crystal; system; method; remark; principal ¹⁷⁷Hf hyperfine value (smallest in size) [MHz]; principal ¹⁷⁷Hf hyperfine value (middle in size) [MHz]; principal ¹⁷⁷Hf hyperfine value (largest in size) [MHz]
m-HfO2; Nb-for-Hf substitution next to a F interstitial, charge -1, spin 1/2, about C1 symmetry, nucleus: Hf with 7 O at 2.05 to 2.26 Å, 3.42 Å from the atom with the most spin; HSE; "hardly checked against measurements for such a metal; the isotropic part lacks core polarization"; 7.74; 8.45; 9.96